{"compound": "cubic TiSrO3", "space_group": "Pm-3m", "system": "interstitial Na", "method": "DFT-HSE06", "distance from the Na atom to its nearest neighbour, O (charge +1) [Å]": 2.06}